DFT results

a-SiO2 slab with a surface OH concentration of 4.1 per nm², reaction O-H* + O-B(NMe2)2* → (O)2B(NMe2)* + HNMe2 (later ligand exchange; following O-H* + B(NMe2)3 → O-B(NMe2)2* + HNMe2; the grafted B is bonded to one O of the surface), in-plane supercell area of 1.45 nm² by r2SCAN+rVV10 (remark: one patch of a glass that a learned potential made) → highest occupied orbital energy E_HOMO of the reacted slab (vacuum level at zero, any gaseous product desorbed) -5.97 eV, position of the reacted slab's lowest empty electronic state relative to E_vac after release of any product gas -1.84 eV, Δμ⊥ per cell after the step vs. the surface before it (positive outward, any gas product removed) -0.19 e Å
amorphous In-Ga-Zn-O (In:Ga:Zn = 2:3:1), Ga atom (bonded to 4 O; to 5 O without the defect; 2.79 Å from the defect) at an O vacancy (charge +2; the missing O was bonded to 2 In and 1 Ga; nearest metals In at 2.1 Å, In at 2.4 Å, Ga at 2.8 Å, Ga at 3.1 Å and Zn at 3.3 Å) by r²SCAN (remark: such values missed their lab check; a learned potential made the glass; includes a lasting rearrangement of the glass) → C_Q(⁷¹Ga) 17.7 MHz, electric field gradient asymmetry parameter 0.23
hydroxylated beta-Ga2O3 (010) surface with 5.8 terminal and 5.8 bridging OH groups per square nanometre, reaction OH* + H2S → SH* + H2O (surface group's replacement), A = 1.37 nm² per surface cell by r2SCAN+rVV10 (remark: not checked against measurements; the barrier may be largely the molecule's release from another site) → barrier height referenced to the adsorbed state 0.36 eV, apparent activation energy (TS relative to the separated reactants) -0.25 eV, reverse activation energy from the adsorbed products 0.44 eV, ΔE‡_overall, largest rise from any state to a subsequent one, desorption step included 0.54 eV
fluorinated (-111) facet of m-HfO2 (θ_F = 18.3 nm⁻²), surface F atom (bonded to Hf; 0.4 Å below the adsorbate-free surface's top heavy atom; one of 2 alike) beside intact adsorbed acetone, θ = 0.76 nm⁻² by r2SCAN on r2SCAN+rVV10 geometries (remark: the surface is metastable, as it has a lower form; a bond of the surface opens) → Bader effective charge of fluorine in the ground state -0.68 e, Bader charge on F in the core-hole state, including the charge of the hole 0.05 e, initial-state ΔBE(F 1s) range across like atoms (max − min) 0.15 eV
HCOOH* → COOH* + H* on Ru(0001) precovered with 0.6 cymene nm⁻², 1.59 nm² cell, cymene: p-cymene by rev-vdW-DF2 (remark: not checked against measurements) → ΔEr (each adsorbed species calculated separately) -0.86 eV
amorphous HfO2 on amorphous In3GaZn2O8, O atom (bonded to 1 Ga at 1.85 Å and 2 Hf at 2.00 to 2.15 Å; 0.4 Å into the amorphous HfO2 from the interface) in a stack by HSE06 ΔSCF (remark: atoms' shifts narrowly missed their lab check; one small model of the interface) → O 1s CLS vs. mean BE inside a-HfO2 0.69 eV
the reaction Si3H8* → SiH3SiH2SiH2* + H* on Si-terminated CoSi2(111) precovered with 1.3 iPr-amd per nm², 1.49 nm² cell, iPr-amd: N,N'-diisopropylacetamidinate by RPBE//rev-vdW-DF2 (remark: the reactant is unbound in this method, so this means little) → forward activation barrier from the adsorbed reactant 1.62 eV
Al(C2H5)3 adsorbed on (110)-oriented, Al/Ni-terminated NiAl after prior adsorption of 2.1 PF3 per nm², in-plane cell area 0.94 nm² by rev-vdW-DF2 → net Bader charge of the adsorbate -0.08 e, adsorption-induced work function change -0.30 eV, maximum harmonic vibrational wavenumber of the adsorbate 3014 cm⁻¹
a-In-Ga-O (cation ratio In:Ga = 1:1), In atom (bonded to 5 O at 2.05 to 2.38 Å), defect-free, melt-quenched sample 6 by LAK on r2SCAN geometries (remark: such values missed their lab check, which had only other elements; a learned potential made the glass) → nuclear quadrupole interaction constant C_Q(¹¹⁵In) -85 MHz
supported cluster of 3 bismuth atoms on bare β-Mo2N(001), lowest-energy structure found, unreacted with the surface by r2SCAN+rVV10 (remark: this method missed its lab check; the slab's magnetism may be an artefact) → island binding energy per atom with respect to well-separated adatoms (> 0 if bound) -0.48 eV, detachment energy of one atom to an isolated adatom -0.04 eV, average energy per atom needed to remove all atoms of the cluster from the surface to vacuum as free atoms 3.71 eV
gas-phase formation of MoH4Cl and AlH2Cl from MoH3Cl2 and AlH3 via ligand exchange by collision-limit rate theory on r2SCAN-D4//ωB97X-D3(BJ) (remark: not checked against measurements; no saddle was found, and the real rate may be far lower; the pair may lose H2 instead; one step's saddle wasn't found in DFT; the pair may be trapped as a complex) → upper-bound log₁₀[k∞(100 °C)/(cm³ molec⁻¹ s⁻¹)] -9.4, upper-bound log₁₀[k∞(200 °C)/(cm³ molec⁻¹ s⁻¹)] -9.3, upper-bound log₁₀[k∞(300 °C)/(cm³ molec⁻¹ s⁻¹)] -9.3, upper-bound log₁₀[k∞(400 °C)/(cm³ molec⁻¹ s⁻¹)] -9.3
wurtzite zinc oxide, C_O, N↑ − N↓ equivalent to 2 μB at q = 0 and 1 μB at q = -1 by r²SCAN (remark: the carrier changes its orbital on the way; one charge would lose its carrier to a band; from an extrapolated curve; such barriers missed their lab check, and real ones can be far lower) → height of the crossing point above the initial-state minimum in the configuration coordinate diagram, hole capture at q = -1 0.23 eV
amorphous InGaZnO4, reaction Ga-O + H2O → Ga-OH + H-O of one molecule with one Ga-O bond, at one 1.84 Å bond picked as typical, with the attacked Ga bonded to 4 O, and the leaving O to 2 Ga and 1 Zn at angles of 115° and 122° to the bond by r2SCAN on r2SCAN+rVV10 geometries (remark: not checked against measurements; a learned potential made the glass; other bonds change too; the search is unsure in glasses with a metal) → reactant complex energy with respect to the isolated molecule and the empty glass 0.65 eV
reaction Ti(N(CH3)2)4(g) + SiH3CH3(g) → TiSi(s) + 4 CH3NCH2(g) + 3 H2(g) + CH4(g) by RPBE//rev-vdW-DF2 (remark: this method missed its lab check, putting depositions too far uphill) → electronic reaction energy ΔEr 3.73 eV, thermodynamic driving force as ΔG of reaction at 200 °C, each gas at 1 bar -0.72 eV, thermodynamic driving force as ΔG of reaction at 300 °C, each gas at 1 bar -1.51 eV, thermodynamic driving force as ΔG of reaction at 400 °C, each gas at 1 bar -2.31 eV
bare Ir(111), band of the umbrella of CH3 bonded to C (one mode per cell) at the reacting site before the step Et* + H* → C2H6 (earlier: C2H6 dissociates at a bond to H), 1.0 nm² cell by PBEsol (remark: not checked against measurements) → integrated IR absorption intensity per cell, polarised along the surface normal 0.9 km/mol
diamond (carbon), C_i–Mg_C center, charge -1, spin 1/2, about Cs symmetry, nucleus: C with 4 C at 1.50 to 1.56 Å, 2.17 Å from the atom with the most spin, mean of 2 alike by DD-PBE0 on HSE06 geometries → ¹³C isotropic hyperfine parameter a_iso 43.4 MHz, axial component b of the carbon-13 hyperfine tensor (A∥ = a + 2b) 4.05 MHz, ∫(ρ↑ − ρ↓) dV over the atom's Voronoi cell 0.035 electrons
reaction Ni(Me-amd)2(g) → Ni(s) + CH3NC(CH3)NCH2(g) + CH3CHNCH3(g) + HCN(g) + H2(g), Me-amd: N,N'-dimethylacetamidinate by ωB97M(2) with measured sublimation enthalpies (remark: the same calculation in ωB97M-V missed its lab check) → reaction enthalpy at 298 K 2.48 eV
zincblende silicon carbide, Co_Si, neutral charge state with 1 unpaired electron by r²SCAN (remark: rough, as its spin state depends on the k-points) → off-centre shift of cobalt relative to the lattice site 0.03 Å
an extra Rh atom in amorphous Ta2O5, charge +1, Fermi level at mid-gap, mean over cells' lowest sites by r²SCAN (remark: not checked against measurements; a learned potential made the glass) → dissolution energy relative to bulk Rh 1.38 eV, E_sol (ref. free Rh atom) -4.03 eV
Pca2₁ ZrO2 with 12.5% Ce on the cation sites, ε = 0% (biaxial), (111) film, Zr28Ce4O64 SQS supercell, uniform P reversal, oxygen moving across the cation planes via a Pbcm structure by LDA (remark: the same calculation in r2SCAN+rVV10 missed its lab check; real films switch at far lower fields) → theoretical intrinsic coercivity from the steepest slope of the polarization-reversal path, forward 14.1 MV/cm, Ec,int from the path's maximum slope, backward direction 14.2 MV/cm
hydroxylated α-Al2O3(0001) surface with 15.3 bridging OH groups per nm², C atom (in a molecule with no bond to the surface; bonded to 3 H and C) of intact adsorbed butanal, θ = 0.73 nm⁻² by r2SCAN+rVV10 → shortest C–H bond 1.09 Å, d_max(C–H) 1.10 Å, bonded C–C distance 1.52 Å, height z (z = 0 at the top heavy atom of the adsorbate-free surface) 3.3 Å
sinoite (disilicon dinitride oxide), Zr_i, at the global minimum of its migration energy profile by HSE06 (remark: the supercell may bias an open shell's anisotropy; not checked against measurements) → lowest eigenvalue of the elastic dipole tensor in charge state +2, with the Fermi level at the VBM (positive for lattice expansion) -5.7 eV, intermediate principal value of the force dipole tensor (elastic dipole, positive for dilation of the crystal) in the +2 charge state, EF at the valence band top -0.6 eV, highest elastic dipole principal value for the defect with charge +2, Fermi level at the top of the valence band (expansion positive) 6.0 eV
La-doped Σ5 (210)[001] symmetric tilt grain boundary of bcc Mo, solute swapped for a Mo atom 0.3 Å from the plane of the boundary, one per 0.89 nm² of boundary area by r²SCAN (remark: this method missed its lab check) → impurity segregation energy with respect to the substitutional position in bulk Mo (negative = attractive) -1.30 eV
zinc-blende ZnS (F-43m), vacancy of S, net spin 1 μB at charge -1 and 0 μB at charge -2 by HSE06 (remark: such energies were too low in their lab check) → E_abs for electron photoemission to the conduction band from q = -2 (vertical) 0.80 eV, vertical luminescence energy for valence-band hole capture, initial defect charge -2 2.58 eV
a-In-Zn-O (cation ratio In:Zn = 1:3), Zn atom (bonded to 4 O; 3.96 Å from the defect) at interstitial H (charge -1; as a hydroxyl; nearest metals Zn at 2.4 Å, Zn at 2.9 Å, In at 2.9 Å, Zn at 2.9 Å and In at 3.0 Å) by LAK on r2SCAN geometries (remark: such values missed their lab check; a learned potential made the glass; it may ionize in a larger cell; metals trap two of the electrons, and in HSE06 such forms are almost never as stable as charge +1; includes a lasting rearrangement of the glass; the sign means little, as η is near 1) → QCC C_Q for Zn-67 -17.1 MHz
a-In-Zn-O (cation ratio In:Zn = 1:2), Zn atom (bonded to 5 O; 3.06 Å from the defect) at interstitial H (charge -1; as H on metal; nearest metals Zn at 1.6 Å, In at 2.2 Å, Zn at 2.4 Å, Zn at 3.1 Å and In at 3.3 Å) by r²SCAN (remark: not checked against measurements; a learned potential made the glass; usually not the lowest form at this charge; without the cell's charged background, about 0.2 eV higher per unit of positive charge; with the core hole its sign may differ) → Zn 1s binding energy shift in the initial-state approximation, relative to the Zn mean in the pristine film -0.09 eV, initial-state Zn 1s core-level binding energy shift relative to the same atom in the defect-free structure -0.04 eV
Si–C bond cleavage by aqueous HF2⁻ in the low-k organosilicate cluster model Si(OH)3-CH3, associative pathway, 6 additional explicit waters, etchant concentration 1 mol/L by LC-ωPBE-D3(BJ)/SMD//B3LYP-D4 (remark: this method missed its lab check) → Gibbs free energy of association of the separated reactants into the reactant complex at 25 °C 9.2 kJ/mol, relative Gibbs energy of TS1 (Si-F formation, 25 °C, separated reactants taken as zero) 69.2 kJ/mol, Gibbs free energy change for forming the intermediate adduct from the separated reactants at 25 °C 48.5 kJ/mol, relative free energy of TS2 at 25 °C (Si-C cleavage and H transfer, separated reactants taken as zero) 156.6 kJ/mol, Gibbs energy ΔG of the post-reactive complex relative to the reactants at infinite separation (25 °C) -84.3 kJ/mol
cubic aluminum (Fm-3m, No. 225), random substitution of aluminum by ruthenium, defect-to-lattice-site ratio 5.8:100 by PBEsol → rms displacement u_rms of atoms from their lattice sites 0.09 Å, ε₁,max over all cells, relative to the perfect crystal at equal volume, ±2 points 0.5 %
SiCl4* → SiCl3* + Cl* on the Ni-terminated δ-Ni2Si(100) surface (b < a < c setting) with 13.4 Si/nm² preadsorbed, in-plane cell area 1.05 nm² by optB88-vdW//rev-vdW-DF2 (remark: the same calculation in rev-vdW-DF2 missed its lab check on clean surfaces' barriers; the saddle is mainly another motion than the bond's breaking; it binds differently on the clean surface; the clean surface's value is doubtful) → ΔΔE_TS (covered − clean, each vs. gas phase) 0.56 eV
orthorhombic antimony selenide, K_Sb, Wyckoff position 4c, coordinated by 6 Se at an average distance of 2.95 Å, most favourable growth conditions, Δμ_K = -2.57 eV and Δμ_Sb = -0.71 eV relative to the elemental phases by r2SCAN+rVV10 with HSE06 band edges (remark: not checked against measurements) → formation energy E_f of the defect with charge 0 for a Fermi level at the top of the valence band 0.97 eV, formation energy E_f of the defect with charge -1 for a Fermi level at the top of the valence band 1.64 eV, formation energy E_f of the defect with charge -2 for a Fermi level at the top of the valence band 1.69 eV, midgap formation energy 0.28 eV
ordered Hf0.5Zr0.5O2 (Pc, No. 7), H_i–La_Zr center, polar orthorhombic phase, Hf and Zr in alternate (001) planes, charge +1, spin 1/2, about C1 symmetry, nucleus: Hf with 7 O at 2.02 to 2.34 Å, 2.08 Å from the atom with the most spin by r2SCAN on HSE06 geometries (remark: a lower, rearranged state exists) → ∫(ρ↑ − ρ↓) dV over the atom's Voronoi cell -0.010 electrons
single-electron reduction of the [Ru(HO2)3(H2O)3]⁺ cation to its neutral form in water, ligand, in any protonation state: peroxide by r2SCAN-D4/SMD//B3LYP-D4 with 12 explicit outer waters (remark: the method's mean absolute error on like measurements is 0.30 V) → standard redox potential (vs. SHE) 0.33 V